We ran r²SCAN+rVV10 on a surface Hf atom (bonded to 6 O, and to O of the adsorbate; 1.3 Å below the adsorbate-free surface's top heavy atom; one of 2 alike) beside reacted acetylacetone (enol) (split into C5H7O2 (on Hf) and H (on O)) on HfO<sub>2</sub>(-111) (monoclinic, clean surface) (at a coverage of 0.76/nm²) (remark: other products may be lower) and found that its shortest bond length Hf-O is 2.07 Å, its longest bond length Hf-O is 2.24 Å and its bond length Hf-O (to the adsorbate) is 2.09 Å.